Computed values

formula	space group	functional	mean atomic volume [Å³ per atom]
Rh3Ir2Pd	P4/mmm	r²SCAN	14.1
CsFe(SeO4)2	P-3m1	r2SCAN+U	18.1